DFT results

At the LAK on r2SCAN geometries level, an O atom (bonded to 2 In and 1 Ga at 1.84 to 2.14 Å) in amorphous InGaZnO4 with a low mass density of 4.75 g cm⁻³ (no defects, quench #2) (remark: such values missed their lab check; a learned potential made the glass) shows a ¹⁷O QCC (C_Q) of 4.00 MHz.